1. CuPtRuSi (No. 216): r2SCAN interband ε2 (3 eV) 11, interband ε2 (5 eV) 7.9